Formula & Space group & System & Method & Remark & Result \\
\hline
W4Mo4Cr & Fmmm & (010) surface, 9.3 Å film & DFT-r2SCAN & doubtful & N(E) within ~0.2 eV of EF 0.608 states/eV per atom \\
AgCu5Zn4 & P4/mmm & (101) face, film 8.6 angstroms in thickness & DFT-PBEsol & doubtful: the k-mesh, or the interpolation on it, may be too coarse & N(E) within ~0.2 eV of EF 0.321 states/eV per atom \\
GaSc3 & Pm-3m & - & r²SCAN+SOC & - & N(E) within ~0.2 eV of EF 1.669 states/eV per atom; average vF 2.002 10⁵ m/s \\
BaGe2MgPt & I-4m2 & (100) face, film 4.4 angstroms in thickness & DFT-HSE06 & doubtful & N(E) within ~0.2 eV of EF 0.387 states/eV per atom \\
Ti2NiAs & P21/m & - & SCAN+rVV10 & - & N(E) within ~0.2 eV of EF 0.724 states/eV per atom \\
AlSb2Ti5 & I4/mcm & (101) face, film 11.5 angstroms in thickness & DFT-r2SCAN & - & N(E) within ~0.2 eV of EF 1.004 states/eV per atom \\
La3Ru2Cu4 & C2/m & (010) surface, 4.2 Å film & DFT-r2SCAN & - & N(E) within ~0.2 eV of EF 0.668 states/eV per atom \\
InSn & Pmmn & (001) face, film 6.7 angstroms in thickness & rev-vdW-DF2 & - & N(E) within ~0.2 eV of EF 0.398 states/eV per atom \\
CoHf2Sn & P2_1/m & (100) face, film 10.9 angstroms in thickness & r²SCAN+rVV10 & - & N(E) within ~0.2 eV of EF 0.695 states/eV per atom \\
AgAl & P2_1/m & (001) face, film 6.6 angstroms in thickness & HSEsol & doubtful & N(E) within ~0.2 eV of EF 0.195 states/eV per atom \\
CoNi2Se4 & C2/m & (001) face, film 15.9 angstroms in thickness & DFT-r2SCAN & - & N(E) within ~0.2 eV of EF 0.711 states/eV per atom \\
Cl6Cs2MnTl & - & (110) film, thickness ≈ 8 Å, indices referred to the ordered cell, Br substituted for the outermost Cl & DFT-PBEsol & - & N(E) within ~0.2 eV of EF 0.334 states/eV per atom; spin polarization around the Fermi energy 100 %; largest on-site spin moment 3.636 μ_B \\
Al3La3Si2Zn & P-62m & (10-10) face, film 12.5 angstroms in thickness & DFT (LDA) & - & N(E) within ~0.2 eV of EF 0.367 states/eV per atom \\
Co5Mo & P-62m & (10-10) face, film 11.3 angstroms in thickness & vdW-DF2 & - & N(E) within ~0.2 eV of EF 1.391 states/eV per atom; spin polarization around the Fermi energy -36.40 %; largest on-site spin moment 1.393 μ_B \\
N2PSnZr4 & P-6m2 & (11-20) face, film 8.3 angstroms in thickness & r²SCAN+rVV10 & - & N(E) within ~0.2 eV of EF 0.497 states/eV per atom \\
TaW & P-1 & (001) face, film 9.1 angstroms in thickness & DFT-PBEsol & doubtful & N(E) within ~0.2 eV of EF 0.754 states/eV per atom \\
CoSn4 & I4_1/acd & (001) face, film 5.8 angstroms in thickness & DFT-r2SCAN & doubtful & N(E) within ~0.2 eV of EF 0.704 states/eV per atom \\
YbNi2B2C & I4/mmm & (100) surface, 6.9 Å film & DFT-HSE06 & - & N(E) within ~0.2 eV of EF 0.250 states/eV per atom \\
In4TaTi5 & P4/mmm & - & DFT-r2SCAN & - & N(E) within ~0.2 eV of EF 0.837 states/eV per atom \\
Al2CuNi2 & R3m & (11-20) face, film 8.0 angstroms in thickness & HSE03 & - & N(E) within ~0.2 eV of EF 0.380 states/eV per atom \\
In2Pd2Sc & P-3m1 & (0001) face, film 16.4 angstroms in thickness & WC & - & N(E) within ~0.2 eV of EF 0.428 states/eV per atom \\
AlLa2Si & P2_1/m & - & HISS & - & N(E) within ~0.2 eV of EF 0.690 states/eV per atom \\
AgBi2CuIn2 & F222 & (110) face, film 9.7 angstroms in thickness & DFT-PBEsol & - & N(E) within ~0.2 eV of EF 0.487 states/eV per atom \\
RbO2F2 & C2/m & (100) surface, 6.7 Å film & HSEsol & - & N(E) within ~0.2 eV of EF 0.166 states/eV per atom \\
AgRu & R-3m & (11-20) surface, 8.1 Å film & DFT-PBEsol & - & N(E) within ~0.2 eV of EF 1.261 states/eV per atom \\
Pd5Se4 & P2_1/c & (100) face, film 12.9 angstroms in thickness & vdW-DF2 & - & N(E) within ~0.2 eV of EF 0.555 states/eV per atom \\
Al2Au2BaMg & P-3m1 & (11-20) face, film 9.0 angstroms in thickness & DFT-HSE06 & - & N(E) within ~0.2 eV of EF 0.344 states/eV per atom \\
Ta2W & P-3m1 & (10-11) surface, 9.2 Å film & HISS & - & N(E) within ~0.2 eV of EF 0.694 states/eV per atom \\
Ag2AuSn4 & C2/m & - & DFT-r2SCAN & - & N(E) within ~0.2 eV of EF 0.364 states/eV per atom \\
Zr2O & P42/mnm & (001) surface, 9.8 Å film & DFT-r2SCAN & - & N(E) within ~0.2 eV of EF 0.706 states/eV per atom \\
B2CLaPt2 & I4/mmm & (100) face, film 3.8 angstroms in thickness & r²SCAN+SOC & - & N(E) within ~0.2 eV of EF 0.350 states/eV per atom \\
MgNi2P2 & I4/mmm & (100) face, film 7.6 angstroms in thickness & DFT-r2SCAN & - & N(E) within ~0.2 eV of EF 0.447 states/eV per atom \\